| Crystal | Space group | System | Theory | Ionisation energy [eV] |
|---|---|---|---|---|
| InGa5Te6 | #8 | isolated sheet, 1 layer | LDA | 5.53 |
| chalcopyrite CuGaSe2 | - | (110) face, 12.0 Å film | PBE | 5.12 |
| GaAl4P3Sb2 | #160 | (11-20) face, 8.1 Å film | PBEsol | 5.13 |
| PtSeTe | P3m1 | (11-20) surface, 3.9 Å film | PBE | 4.67 |
| delafossite CuGaO2 | - | (11-20) face, 4.5 Å film | r2SCAN | 4.72 |
| Ga4TeSeS2 | - | isolated sheet | LDA | 5.88 |
| SrAgAs | #194 | (11-20) face, 6.7 Å film | r2SCAN | 4.08 |
| Ga2Se3 | - | (010) film, about 12 Å thick | revPBE+D3(BJ) | 5.27 |
| InAlPSb | #160 | (11-20) face, 4.3 Å film | HSE06@PBE | 5.68 |
| SnPtS4 | #10 | isolated sheet, 1 layer | LDA | 6.20 |
| Ga3PAsSb | #156 | (11-20) face, 8.1 Å film | PBEsol | 4.88 |
| chalcopyrite AgGaS2 | I-42d | (110) surface, 8.2 Å film | PBE0@PBE | 7.22 |
| InGaAl2N4 | #8 | (010) face, 8.1 Å film | r²SCAN+D4 | 5.66 |
| w-BN | #186 | (11-20) face, 10.2 Å film | PBE | 6.71 |
| CdHgTe2 | P3m1 | (11-20) surface, 9.2 Å film | LAK | 5.37 |
| AlPO4 | #4 | (001) face, 13.4 Å film | PBEsol | 7.84 |